{"formula": "Pt₈Ni₂ZnHg", "sg": "I4/mmm, tetragonal", "xc": "PBEsol", "mixing enthalpy with respect to P4/mmm Pt₄NiZn and P4/mmm Pt₄NiHg [meV atom⁻¹]": 11.19, "Hill-averaged Poisson ratio": 0.359, "longitudinal sound speed in the polycrystalline material [km/s]": 4.280, "transverse sound velocity vt of the polycrystalline aggregate [km/s]": 2.006, "ΘD (elastic) [K]": 275.9}